Simulation summary

SnSe3 [P21/m, No. 11] by r2SCAN+rVV10 → nearest-neighbour spacing d(Se–Se) 2.22 Å, nearest-neighbour Sn–Se distance 2.80 Å
Tl4Pm3Ca2 [P-3m1, No. 164] by r²SCAN → nearest-neighbour spacing d(Tl–Tl) 3.16 Å, nearest-neighbour Pm–Tl distance 3.19 Å, nearest-neighbour Ca–Tl distance 3.35 Å